formula & case & theory & surface energy [J/m²] \\
\hline
hawleyite (cadmium monosulfide) & (110) surface, 8.3 Å thin film & PET-OMat-S (machine-learned potential) & 0.3 \\